Calculated properties

[optB88-vdW] Fe2Ni5 [R-3m]: density of states within about 0.4 eV of the Fermi energy = 1.308 states/eV per atom, spin polarization near EF = -40.76 %, largest atomic spin magnetic moment = 2.330 μ_B
[HSE] Ti7CN6 [C2/m], neutral Ti vacancy defect (site 1 of 4), 42 atoms/cell: density of states within about 0.4 eV of the Fermi energy = 0.269 states/eV per atom
[optB86b-vdW] Y4SeS2 [R-3m], Br at the S position, 1 of 8 replaced: density of states within about 0.4 eV of the Fermi energy = 0.627 states/eV per atom
[HSE] Nb6WC2N5 [P1], neutral N vacancy (site 5 of 5), 28-atom cell: density of states within about 0.4 eV of the Fermi energy = 0.212 states/eV per atom